Computed values

Compound  Symmetry  System  Functional  Result
AlInCd4Mg12Tl2Se18  P1, no. 1  -  r²SCAN  mass density 4.34 g/cm³; energy relative to competing phases 29 meV/atom; crystal binding energy relative to isolated atoms 3.27 eV atom⁻¹
ordered Hf0.5Ti0.5O2  P2/c, no. 13  -  r²SCAN  hole self-trapping energy 0.52 eV; energy of the self-trapped hole level above the valence band maximum 1.69 eV
MnNa3O4  Pmn21, no. 31  (110) slab  r²SCAN  surface energy σ 0.4 J m⁻²
Mo2TaO6  P42nm, no. 102  -  r2SCAN+U  net magnetization 0.0 μ_B/atom